We ran HSE06@PBE on AlPS4 (space group P222) and found that its calculated widest gap near the Fermi level is 3.620 eV and its calculated gap between filled and empty levels is 3.620 eV.
We ran GGA-PBEsol on a neutral Mg vacancy in SrMgSe2 (space group R-3m) (under -1.5% of biaxial strain in the (0001) plane ({111} on the underlying cubic axes), 28-atom cell) (remark: doubtful) and found that its calculated widest gap near the Fermi level is 2.277 eV.
We ran GGA-PBE on the Cs_K defect in KNaMg2F6 (potassium sodium magnesium fluoride) (space group P4/mmm, tetragonal) (substituted fraction x = 1/4) and found that its calculated widest gap near the Fermi level is 6.613 eV and its calculated gap between filled and empty levels is 6.613 eV.
In experiments on HfO2 (P21/c), the band gap is 5.7 eV (monoclinic). When monoclinic HfO2 (space group P21/c) is calculated with mBJ, the calculated widest gap near the Fermi level is 5.691 eV and the calculated gap between filled and empty levels is 5.691 eV.
When undoped Sn3N4 (γ, spinel, Fd-3m) is measured, the band gap is 1.55 eV. We ran LDA on the Al_Sn defect (site 1 of 2) in Sn3N4 (tin nitride) (space group P31c, trigonal) (substituted fraction x = 1/12) and found that its calculated widest gap near the Fermi level is 0.791 eV and its calculated gap between filled and empty levels is 0.000 eV.
When the In_i^{×} defect in In2Al3Sb5 (indium aluminum antimonide) (space group Cm, monoclinic) (supercell size: 30 atoms) is calculated with GGA-PBE, the calculated widest gap near the Fermi level is 0.309 eV and the calculated gap between filled and empty levels is 0.000 eV.
As measured, Li2O (Fm-3m) has a band gap of 8.0 eV (single crystal). We ran MS2 on Li2O (lithium oxide) (space group Fm-3m, cubic) and found that its calculated widest gap near the Fermi level is 5.244 eV and its calculated gap between filled and empty levels is 5.244 eV.
When NaInW2O8 (sodium indium tungsten oxide) (space group P2, monoclinic) is calculated with LDA, the calculated widest gap near the Fermi level is 3.100 eV and the calculated gap between filled and empty levels is 3.100 eV.
When Mg0.5Zn0.5O (alloy) is measured, the band gap is 4.5 eV (film, metastable solid solution). When the Mg_Zn^{×} defect in MgZnO2 (magnesium zinc oxide) (space group R-3m, rhombohedral) (supercell size: 28 atoms) is calculated with HSE06@PBE, the calculated widest gap near the Fermi level is 4.627 eV and the calculated gap between filled and empty levels is 4.627 eV.
When Mo2S3Te (space group P1, triclinic) is calculated with HSE06@PBE, the calculated widest gap near the Fermi level is 1.110 eV and the calculated gap between filled and empty levels is 1.110 eV.
We ran GGA-PBE on the V_Al^{×} defect (site 4 of 4) in InAl2N3 (indium aluminum nitride) (space group P3m1, trigonal) (supercell size: 36 atoms) (remark: doubtful: the moment doesn't fit the electron count, so bands are partly filled on this k-mesh) and found that its calculated widest gap near the Fermi level is 0.533 eV and its calculated gap between filled and empty levels is 0.000 eV.
When HAlSe2 (space group Pnma, orthorhombic) is calculated with B3LYP, the calculated widest gap near the Fermi level is 3.529 eV and the calculated gap between filled and empty levels is 3.529 eV.